Calculated properties

r2SCAN+rVV10 gives beta-pyrochlore CsOs2O6 a local spin moment on Os of 0.64 μB.

optB86b-vdW gives OsO2 in P42/mnm a local spin moment on Os of 0.00 μB.

PBE+D3 predicts that hexagonal Laves phase ScOs2 has a local spin moment on Os of 0.00 μB.